DFT results

Sr3CaZn2W2O12 in P1 was studied in DFT-LDA, where its avg. distance from Ca to its 8 NNs equals 2.522 angstrom.